Calculated properties

At the HSE06 on r2SCAN+rVV10 geometries level, K substituting for Pb at the 180° domain wall on (100) in tetragonal PbTiO$_3$ (a and b locked to those of SrTiO$_3$, defect with q = -1 at (0, 0, 0) (non-polar parent cell, fractional), A$_{wall}$ = 65 Å² per defect, flat-wall switching path) (remark: not checked against measurements; may not be converged with the cell's length) shows a total barrier to moving the same area of domain wall with no defect present of 0.402 eV. According to r2SCAN+rVV10//rev-vdW-DF2, RuHCl(CO)$_3$* → RuCl(CO)$_3$* + H* on the Al-terminated RuAl(100) surface (remark: this method puts whole depositions too far uphill) has a reaction energy relative to isolated adsorbed species, without coadsorbate interactions of 0.00 eV. According to DFT (r2SCAN), an O atom (bonded to 3 Ga; 2.93 Å from the defect) at interstitial H (charge +1; as a hydroxyl; nearest metals Ga at 2.4 Å, Ga at 2.5 Å, Ga at 2.7 Å, Ga at 3.1 Å and Ga at 3.3 Å) in a-Ga$_2$O$_3$ (remark: not checked against measurements; a learned potential made the glass; includes a lasting rearrangement of the glass; without the cell's charged background, about 0.2 eV higher per unit of positive charge; with the core hole its sign may differ) has an initial-state oxygen 1s core-electron binding energy minus its mean value in the film without defects of 0.37 eV and a change in the atom's initial-state O 1s binding energy on introducing the defect of 0.01 eV. According to PBE0-D3(BJ), the gas-phase reaction ReO3Me + NH3 → ReO3(NH2) + CH4 (remark: not checked against measurements) has an enthalpy change of the reaction at 298 K of -40.0 kJ mol⁻¹ and an entropy of reaction at 298 K and 1 bar of 5 J/(mol K). At the RPBE level, interfacial Re in the Mo(110)/Ta-TaN(0001) coincidence interface (Ta-terminated TaN, WC structure type) (areal solute density 1/1.05 nm⁻², commensurate 15:14 surface cells, θ = 0.4°, ε(TaN) = 1.4%, -0.7%) (remark: not checked against measurements; an idealized interface, with no sites tried inside the TaN) shows an E$_{seg}$,min (from a bulk Mo substitutional site, negative if bound) of -0.26 eV. According to RPBE//rev-vdW-DF2, the reaction NH$_3$* + I* → NH$_2$* + HI* on Ni-terminated δ-Ni$_2$Si(100) (axes b < a < c) (remark: not checked against measurements) has a reaction energy relative to isolated adsorbed species, without coadsorbate interactions of 1.68 eV. According to hybrid DFT (HSE06), interstitial N (N$_\text{i}$) in baddeleyite-type HfO$_2$ (charge 0, spin 1/2, about C1 symmetry, nucleus: Hf with 7 O at 2.07 to 2.30 Å and 1 N at 2.21 Å, 2.21 Å from the atom with the most spin) (remark: the isotropic part lacks core polarization) has a principal component of A(¹⁷⁷Hf) with the smallest absolute value of -11.5 MHz, an intermediate-magnitude principal value of the ¹⁷⁷Hf hyperfine tensor of -12.0 MHz and a ¹⁷⁷Hf principal hyperfine coupling constant (largest in magnitude) of -12.4 MHz. At the PBEsol ΔSCF on r2SCAN geometries level, As on Si's site next to interstitial H in alpha-quartz SiO2 (P3221) (charge 0, atom: As with 3 O at 1.77 to 1.79 Å, part of the defect) (remark: such values missed their lab check) shows a ΔE$_B$(As 3d) relative to As_Si (q = +1) of -2.90 eV. According to hybrid DFT (HSE06), a P substitutional on Al (P$_\text{Al}$) in alpha-Al$_2$O$_3$ (charge +1, spin 1/2, about C3 symmetry, nucleus: P with 3 O at 1.64 Å, part of the defect and with the most spin) (remark: this charge is never the stable one; the isotropic part lacks core polarization) has a smallest-magnitude principal value of the ³¹P hyperfine tensor of 5846 MHz, an intermediate-magnitude principal value of the ³¹P hyperfine tensor of 5846 MHz and a largest-magnitude principal value of the ³¹P hyperfine tensor of 6282 MHz. At the r2SCAN+rVV10 level, a surface Si atom (bonded to 3 N, and to O of the adsorbate; 0.6 Å below the adsorbate-free surface's top heavy atom) beside adsorbed atomic O on clean β-Si$_3$N$_4$(0001) surface (coverage 0.67 × 10¹⁴ cm⁻²) (remark: the surface is metastable, as it has a lower form; a bond of the surface opens) shows a minimum bond distance r$_{min}$(Si–N) of 1.75 Å, a largest bonded Si–N distance of 1.88 Å and a Si(surface)-O(adsorbate) bond distance of 1.65 Å. According to PBE0-D3(BJ)/SMD//B3LYP-D4 with no outer waters, the aqueous conversion of [Bi(C5H7O2)(H2O)6]²⁺ (square antiprismatic, singlet, ligand bound by 2 carbonyl O) to [Bi(C5H7O2)(H2O)5]²⁺ (pentagonal bipyramidal, singlet, ligand bound by 2 carbonyl O) (balanced by liquid water; ligand, in any protonation state: acetylacetonate) (remark: not checked against measurements) has a change in standard Gibbs free energy at 25 °C of -4.1 kJ mol⁻¹. At the rev-vdW-DF2 level, layer of Ni adatoms on the Si-terminated (111) surface of NiSi$_2$ (in-plane cell area 1.15 nm²) (remark: the surface itself rearranges; lies above a mixture of thinner and denser layers in rev-vdW-DF2) shows a WF at 7.8 per nm² of 4.92 eV, a mean Bader partial charge summed over each adsorbate, at 7.8 adsorbates per square nanometer of -0.38 e, a WF at 10.4 per nm² of 4.96 eV and a mean Bader partial charge summed over each adsorbate, at 10.4 adsorbates per square nanometer of -0.41 e. According to B2GP-PLYP-D3(BJ)//ωB97X-D3(BJ), gaseous NiCl2(C2H4) (name: dichloro(ethylene)nickel) (remark: not checked against measurements; spin-contaminated) has an adiabatic IE with rearrangement upon ionization of 9.63 eV, an adiabatic electron affinity (AEA) of 2.75 eV and a vertical detachment energy (VDE) of the anion of 3.15 eV. According to harmonic transition-state theory on RPBE//rev-vdW-DF2, AlH* + * → Al* + H* on Rh(111), with * a surface site (remark: an earlier saddle may be higher) has a log₁₀ of the forward rate constant k$_f$ (s⁻¹) at 200 °C of 10.7, a log₁₀ of the forward rate constant k$_f$ (s⁻¹) at 300 °C of 11.2, a log₁₀ of the forward rate constant k$_f$ (s⁻¹) at 400 °C of 11.5 and a log10 of the reverse rate constant in s⁻¹ at 300 °C, per site at unit coverages of 11.4. According to HSE06 on r2SCAN geometries, an O atom (bonded to 1 In and 2 Ga; 2.78 Å from the defect) at an O vacancy holding one H (charge +1; as H on metal; the missing O was bonded to 3 In; nearest metals In at 2.0 Å, In at 2.1 Å, In at 2.5 Å, Ga at 3.2 Å and In at 3.5 Å) in amorphous InGaO_x (In/Ga = 1/1) (remark: such values missed their lab check; a learned potential made the glass) has a ¹⁷O NMR quadrupolar coupling parameter C_Q of 6.42 MHz. At the PBEsol ΔSCF on r2SCAN+rVV10 geometries level, an N atom (bonded to 2 C and Si, and to Cu of the surface; one of 2 alike) of intact adsorbed SiMe2(NMe2)2 on uncovered (111) face of copper (coverage 1.14 × 10¹⁴ cm⁻²) (remark: not checked against measurements; the hole is probably overscreened in this small cell) shows a N 1s core-electron binding energy shift (ΔCEBE) from N attached to 2 C and one Si in an isolated SiMe2(NMe2)2 molecule after adding the work function of the surface without adsorbate of 0.57 eV. According to harmonic transition-state theory on r2SCAN+rVV10//rev-vdW-DF2, the reaction Ta((CH3)3CNH)(NH3)* → Ta((CH3)3CNH2)(NH2)* on N-terminated ε-TaN(10-11) (remark: the same calculation in rev-vdW-DF2 missed its lab check on barriers) has a log₁₀ of the forward rate constant k$_f$ (s⁻¹) at 200 °C of 2.0, a log₁₀ of the forward rate constant k$_f$ (s⁻¹) at 300 °C of 3.8, a log₁₀ of the forward rate constant k$_f$ (s⁻¹) at 400 °C of 5.2 and a log10 of the reverse rate constant in s⁻¹ at 300 °C of 4.1. At the r2SCAN on r2SCAN+rVV10 geometries level, a C atom (in C3H9Si; bonded to 3 H and Si; one of 3 alike) of reacted SiHMe3 (split into C3H9Si (on O) and H (on Ru)) on Ru(0001) with one hcp-bound O atom per four top-layer Ru atoms (2×2 periodicity) (coverage 0.99 × 10¹⁴ cm⁻²) (remark: other products may be lower) shows a C Bader charge (ground state) of -0.81 e. At the ωB97M-V//ωB97X-D3(BJ) level, cleavage of the BH$_2$(OH$_2$)–H bond in gas-phase BH$_3$(OH$_2$) (remark: not checked against measurements) shows a bond dissociation energy D_0 of 4.42 eV. At the rev-vdW-DF2//r2SCAN+rVV10 level, the reaction Al(CH3)3(g) + NH2* → NH(Al(CH3)2)* + CH4(g) (exchange with a surface group; the two bonds swap partners) at a surface Ga atom on otherwise H-covered GaN(0001) (H on three top atoms in four, a neighbouring Ga bears H, 1.05 nm² cell) (remark: not checked against measurements; other bonds change too; the surface rearranged as it relaxed) shows an energy of the separated products relative to the separated reactants of -1.62 eV, a reaction energy excluding product desorption (separated reactants to adsorbed products) of -1.72 eV and a desorption energy of the gas-phase product of 0.11 eV. According to RPBE on rev-vdW-DF2 geometries, one Rh atom on free-standing monolayer 1H-NbS2 with two S vacancies, one in each face and as close as they can be (remark: the same calculation in r2SCAN+rVV10 missed its lab check) has an E$_b$ at the lowest-energy site, relative to the free atom (positive = bound) of 5.45 eV, an energy at the penetration transition state, referenced to the free atom of -3.69 eV, an energy at the global minimum site vs. adatom on the pristine sheet of -1.69 eV and an energy at the through-sheet saddle point with respect to an adatom on the defect-free sheet of 0.07 eV. According to r2SCAN on HSE06 geometries, the vacancy-H pair (V$_\text{Si}$–H$_\text{i}$) in zinc-blende GeSi (an ordered alloy, charge -2, spin 1/2, about Cs symmetry, nucleus: Si with 4 Ge at 2.40 to 2.43 Å, 4.47 Å from the atom with the most spin, mean of 2 alike) has a net spin within the atom's Voronoi cell of 0.012 electrons. At the HSE06+rVV10 on r2SCAN+rVV10 geometries level, single Nb atom on a freestanding 1L graphene sheet with no defects (remark: not checked against measurements; assumes that the spin changes freely) shows a barrier to cross the sheet from its landing position of 7.21 eV. At the r2SCAN ΔSCF on HSE06+D3(BJ) geometries level, the mean line of the regular Mo atoms inside the monolayer MoS2 in a stack of a-HfO$_2$-coated MoS$_2$ monolayer (remark: one small model of the interface) shows a core-level Mo 3d5/2 binding energy (from the valence band maximum of monolayer MoS2, calibrated to one measured line) of 228.40 eV. According to scalar-relativistic r2SCAN, an isolated pair of neutral Ga and Y atoms (lowest electronic state found, head-on collision, by centre-of-mass energy) (remark: not checked against measurements) has a distance of closest approach at 1 eV of 2.055 Å, a distance of closest approach at 3 eV of 1.902 Å, a distance of closest approach at 10 eV of 1.641 Å, a distance of closest approach at 30 eV of 1.371 Å, a distance of closest approach at 100 eV of 1.078 Å and a distance of closest approach at 300 eV of 0.829 Å. According to DD-PBE0, an interstitial H2O (molecular or as 2 OH) in a-In-Ga-Zn-O with In:Ga:Zn = 2:3:1 (at a site beside a void where it rests at charge 0 as two hydroxyls, with O bonded to Ga at 1.92 Å, In at 2.26 Å, and O bonded to Ga at 1.85 Å, In at 2.28 Å) (remark: a learned potential made the glass; not checked against measurements, and a related check on crystals missed; one site in one model) has an energy change on splitting the molecule into two hydroxyl groups of -0.99 eV. At the rev-vdW-DF2//r2SCAN+rVV10 level, the etch step CH3F(g) → CH3 (on 1 N) + F (on 1 Al) (CH3F breaking its C-F bond) on AlN(10$\bar{1}$0) (clean surface) (simulation cell of 0.93 nm²) (remark: not checked against measurements) shows a reactant adsorption energy (negative if bound) of -0.84 eV and a ΔE (separated reactants → product) of -3.57 eV. According to ωB97X-D3(BJ), gaseous TaF5(C2H4)⁺ (doublet, in loosely held pieces, cation of: (ethylene)pentafluorotantalum) (remark: DFT may falsely share the charge between the ion's pieces) has a ZPE correction of 1.718 eV. According to DFT (r2SCAN), interstitial Na (Na$_\text{i}$) in rutile GeO$_2$ has a Bader charge on Na for defect charge state q = +1 of 0.82 e. According to detailed balance with unit sticking on r2SCAN+rVV10//rev-vdW-DF2, CH$_3$CH$_2$CH$_2$CH$_3$* on mixed Ru/Si-terminated RuSi(110) (CsCl structure) (remark: the same calculation in rev-vdW-DF2 missed its lab check on binding energies) has a lg(k$_{des}$/s⁻¹) at T = 200 °C of 10.2, a lg(k$_{des}$/s⁻¹) at T = 300 °C of 11.2 and a lg(k$_{des}$/s⁻¹) at T = 400 °C of 11.8. According to rev-vdW-DF2, the Mo(CH$_3$NCH$_2$)(N(CH$_3$)$_2$) surface species on Mo(111) has a net charge of the adsorbed species by Bader analysis of -0.79 e, a change in work function due to adsorption of one adsorbate per 1.2 nm² of -0.69 eV and a wavenumber of the stiffest harmonic adsorbate mode of 3005 cm^-1. At the hybrid DFT (HSE06) level, the B-F pair (B$_\text{C}$–F$_\text{i}$) in 4H-CSi (4H polytype, charge +1, spin 1/2, on the quasi-cubic site of C, about Cs symmetry, nucleus: C with 4 Si at 1.89 to 1.90 Å, 3.05 Å from the atom with the most spin, mean of 2 alike) shows a ¹³C hyperfine tensor eigenvalue with the smallest absolute value of 7.21 MHz, an intermediate-magnitude principal value of the ¹³C hyperfine tensor of 7.43 MHz, a principal ¹³C hyperfine coupling constant of largest magnitude of 22.8 MHz and a core polarisation term of the ¹³C isotropic HFCC of -5.60 MHz.